## Sc₂NiGe(100) surface (P2₁/m, #11), NM calculation
r2SCAN meta-GGA results
E_vac − E_F: 3.3 eV

## Pr₃CoC₄(31-1) surface (C2/m, #12), NM calculation
r2SCAN meta-GGA results
E_vac − E_F: 2.6 eV

## LiTi₂O₄ spinel(100) surface
r2SCAN meta-GGA results
E_vac − E_F: 2.6 eV

## SmRh₃Si₂(21-31) surface (P6/mmm, #191)
r2SCAN meta-GGA results
E_vac − E_F: 4.3 eV

## ZrOs₂(10-11) surface (P6₃/mmc, #194)
r2SCAN meta-GGA results
E_vac − E_F: 3.8 eV

## La₂Rh₃Al₅(010) surface (Ibam, #72)
r2SCAN meta-GGA results
E_vac − E_F: 3.6 eV

## SrAu₄Cd₂(101) surface (I4/mmm, #139)
r2SCAN meta-GGA results
E_vac − E_F: 4.4 eV

## Er₂InTe(10-17) surface (R-3m, #166)
r2SCAN meta-GGA results
E_vac − E_F: 4.0 eV

## Ni₃Pt₇(510) surface (C2/m, #12)
r2SCAN meta-GGA results
E_vac − E_F: 5.3 eV

## TaNi₃(100) surface (Pmmn, #59), NM calculation
r2SCAN meta-GGA results
E_vac − E_F: 4.9 eV

## theta-CuGa₂(001) surface (P4/mmm, #123)
r2SCAN meta-GGA results
E_vac − E_F: 4.8 eV

## Nb₂W₃(110) surface (I4/mmm, #139)
r2SCAN meta-GGA results
E_vac − E_F: 4.6 eV

## Pr₃AlN(210) surface (Pm-3m, #221)
r2SCAN meta-GGA results
E_vac − E_F: 2.7 eV

## TiTe3 (P21/m), (10-2) surface
r2SCAN+rVV10 results
E_vac − E_F: 4.6 eV

## ScPd2Au (Pmmn), (102) surface
r2SCAN+rVV10 results
E_vac − E_F: 4.3 eV

## PaFeAl (C2/m), (310) surface, no spin
r2SCAN meta-GGA results
E_vac − E_F: 3.8 eV

## Ir₃Si₂(10-11) surface (P-3m1, #164)
r2SCAN meta-GGA results
E_vac − E_F: 5.1 eV

## LaAgSi2 (Cmcm), (061) surface
DFT (PBEsol) results
E_vac − E_F: 3.8 eV

## Hf3C2O (C2/m), (10-2) surface
DFT (PBEsol) results
E_vac − E_F: 2.8 eV

## Sc6As2S (C2/m), (201) surface
r2SCAN meta-GGA results
E_vac − E_F: 3.0 eV

## D03 Ta3W (Fm-3m), (110) surface
r2SCAN+rVV10 results
E_vac − E_F: 4.9 eV

## Zr₆CN₂(101) surface (P4₂/mnm, #136)
r2SCAN meta-GGA results
E_vac − E_F: 3.1 eV

## Rh₂CdSi(001) surface (P4/mmm, #123)
r2SCAN meta-GGA results
E_vac − E_F: 3.8 eV

## V₅C₂(310) surface (C2/c, #15)
r2SCAN meta-GGA results
E_vac − E_F: 4.0 eV